DFT results

r2SCAN+rVV10 run on B2 NiMn, Pt(Mn), 1 in every 16 substituted finished: N(E) within ~0.4 eV of E_F = 0.464 states/eV per atom, spin polarization near E_F = -31.63 %, M_tot per cell = 71.31 Bohr magnetons, maximum local spin moment = 3.829 Bohr magnetons
r²SCAN run on Y2TeSe in P63/mmc finished: N(E) within ~0.4 eV of E_F = 0.359 states/eV per atom
GGA-PBEsol run on La2NiN2 in Fmmm finished: N(E) within ~0.4 eV of E_F = 0.421 states/eV per atom, Voigt–Reuss–Hill shear modulus = 56.17 GPa, isotropic Young's modulus in the Voigt–Reuss–Hill (VRH) scheme = 146.1 GPa, Poisson's ratio (Hill) = 0.300, polycrystalline longitudinal sound velocity = 5.176 km/s, v_t (polycrystal) = 2.766 km/s
HISS run on A15 V3Pd, Na(V), 1 in every 24 substituted finished: N(E) within ~0.4 eV of E_F = 0.604 states/eV per atom